Calculated properties

* one Cu atom on free-standing graphene with a divacancy whose 4 rim atoms each carry one H: RPBE on r2SCAN+rVV10 geometries (remark: the same calculation in r2SCAN+rVV10 missed its lab check) binding energy at the most stable site, relative to the free atom (positive = bound) 0.38 eV, energy at the top of the pass-through barrier, relative to the atom far from the sheet 0.75 eV, relative energy of the deepest site (zero: adatom on pristine sheet) -0.48 eV, saddle-point energy for permeation through the sheet, relative to an adatom on the pristine sheet 0.64 eV
* beta-Si3N4 (space group P63/m), P on N's site, charge +1, spin 1/2, on the N site with 3 Si at a mean 1.73 Å, about C3h symmetry, nucleus: Si with 4 N at 1.72 to 1.73 Å, 4.38 Å from the atom with the most spin, mean of 6 alike: DD-PBE0 on HSE06 geometries (remark: this charge is never the stable one) site spin magnetisation (Voronoi-cell integration) 0.001 electrons
* gaseous HNO3, name: nitric acid: binary-encounter-Bethe (BEB) theory on Hartree-Fock orbitals with an ωB97M-V threshold (remark: not checked against measurements) electron-impact TICS at 15 eV 0.144 Å², electron-impact TICS at 20 eV 0.841 Å², electron-impact TICS at 30 eV 2.42 Å², electron-impact TICS at 50 eV 4.27 Å², electron-impact TICS at 70 eV 5.06 Å², electron-impact TICS at 100 eV 5.40 Å²
* In-Ga-Zn oxide (amorphous, 2:1:2 metal atomic ratio), O atom (bonded to 2 In and 1 Zn; 2.95 Å from the defect) at an O vacancy (charge 0; the missing O was bonded to 1 In, 1 Ga and 1 Zn; nearest metals Ga at 1.6 Å, Zn at 1.6 Å, In at 2.0 Å, In at 3.5 Å and Ga at 3.6 Å): r2SCAN meta-GGA (remark: not checked against measurements; a learned potential made the glass; with the core hole its sign may differ) O 1s binding energy shift in the initial-state approximation, relative to the O mean in the pristine film -0.76 eV, initial-state O 1s core-level binding energy shift relative to the same atom in the defect-free structure 0.14 eV
* AlNi (space group Pm-3m, cubic), vacancy-assisted palladium migration, on Ni's site, paired with a vacancy of Ni, rich limits set by the pure elements or spontaneous vacancies, ignoring other compounds: PBEsol on r2SCAN geometries (remark: the same calculation in r2SCAN missed its lab check; an upper bound; diffusion in real samples may be far faster) activation energy of diffusion with equilibrium vacancies, Ni-rich 3.70 eV, activation energy of diffusion with equilibrium vacancies, Al-rich 2.59 eV
* B4 ZnO, Fe_Zn defect, charge +1, spin 5/2, about C3v symmetry, nucleus: O with 4 Zn at 1.96 to 2.00 Å, 3.21 Å from the atom with the most spin: r2SCAN on HSE06 geometries (remark: in a test radical the isotropic part was over 25% off the all-electron value) ¹⁷O hyperfine coupling (A_xx + A_yy + A_zz)/3 0.46 MHz, ¹⁷O axial hyperfine parameter b with A∥ = a + 2b -0.24 MHz
* an α-In2Se3-type monolayer of Ga2Se3, at -1% biaxial strain, relaxed from a polar start, fourfold metal below and sixfold above: r2SCAN meta-GGA (remark: not checked against measurements) VBM energy with the top-side vacuum level set to zero -6.292 eV, conduction band minimum relative to the top vacuum level -4.827 eV
* reaction Ru(cyclo[CCHCHCHCH])(Cp)* → Ru(Cp)* + cyclo[CCHCHCHCH]* on Ru(0001): RPBE//rev-vdW-DF2 activation energy from the adsorbed reactant 0.75 eV
* slab of Pca2_1 Hf0.5Zr0.5O2(001) in contact on both sides with the Si face of short-circuited WSi2(001) electrodes, 8 cation planes thick, ordered alloy, tetragonal WSi2 strained to fit the film, abrupt single-domain model, polarization counted from cubic fluorite, polarized from bottom to top, with one O moved from the film's outermost layer into the electrode at the bottom interface, one per 53 Å², neutral cell: r2SCAN+rVV10 (remark: not checked against measurements; an unfinished lab check has two electrodes in the wrong order) energy change on moving that oxygen atom into the electrode 3.82 eV
* isolated Cu⁰–W⁰ atom pair, lowest electronic state found, spin-unrestricted: scalar-relativistic ωB97M-V (remark: unlike r2SCAN's) net number of unpaired electrons at 0.5 Å 1
* free-standing Hf0.5Zr0.5O2 slab (parent phase: polar orthorhombic Pca21, orientation: (101), cation layers: 6), polar axis c, Hf and Zr in alternate planes, with 1 × (OH⁻ added on the positive face and H⁺ added on the negative face) per 37 Å² cell: r2SCAN on r2SCAN+rVV10 geometries (remark: not checked against measurements) surface energy σ (mean of both faces, relative to the crystal and free H2O at 0 K) 1.26 J/m², relative energy ΔE taking the bulk m-phase (P21/c) and isolated H2O at 0 K as zero 537.5 meV per cation, energy of the parent bulk crystal relative to the bulk monoclinic (P21/c) phase 54.6 meV per cation, total-energy change per pair of compensating surface charges, relative to the bare film, with H2O consumed (negative if favored) -2.769 eV
* a-InGaZnO4 at a low density of 5.24 g/cm³, O atom (bonded to 1 Ga and 3 Zn; 3.66 Å from the defect) at interstitial H (charge -1; as H on metal; nearest metals Zn at 1.6 Å, Zn at 1.7 Å, Ga at 3.0 Å, In at 3.1 Å and Zn at 3.1 Å): r2SCAN meta-GGA (remark: not checked against measurements; a learned potential made the glass; usually not the lowest form at this charge; includes a lasting rearrangement of the glass; without the cell's charged background, about 0.2 eV higher per unit of positive charge; with the core hole its sign may differ) O 1s binding energy shift in the initial-state approximation, relative to the O mean in the pristine film 0.35 eV, initial-state O 1s core-level binding energy shift relative to the same atom in the defect-free structure 0.08 eV
* the gas-phase reaction RhCp(chd) → Rh(chd) + Cp, chd: 1,3-cyclohexadiene: a collision-limit estimate on ωB97M-V//PBE0-D3(BJ) (remark: not checked against measurements; unsure, as CCSD(T) disagrees; a structure keeps a stray imaginary mode) upper limit of log10 k∞ (k∞ in s⁻¹) at 200 °C -27.0, upper limit of log10 k∞ (k∞ in s⁻¹) at 300 °C -18.7, upper limit of log10 k∞ (k∞ in s⁻¹) at 400 °C -12.8
* gaseous Ir(OAc), name: (acetato)iridium: ωB97M-V without VV10//ωB97X-D3(BJ) (remark: not checked against measurements; a ground state's spin is unsure) static isotropic electronic polarizability α_iso 10.5 Å^3
* SiH3 adsorbate on the clean (111) surface of iridium, coverage 0.98 per nm², reacted: split into SiH (on Ir) and 2 × H (on Ir), 2 Si-H bonds opened: rev-vdW-DF2 (remark: the same calculation in r2SCAN+rVV10 missed its lab check; other products may be lower) adsorption energy of the reacted state relative to the gas-phase molecule (negative if exothermic) -4.49 eV
* Mo(PhEt)2 adsorbed on Mo(110) precovered with 9.1 H per nm², 1.75 nm² cell, PhEt: ethylbenzene: RPBE//rev-vdW-DF2 (remark: the same calculation in rev-vdW-DF2 missed its lab check on clean surfaces) binding energy to the surface (negative if bound) 0.60 eV, shift in adsorption energy vs. the clean surface (positive if weaker) 0.38 eV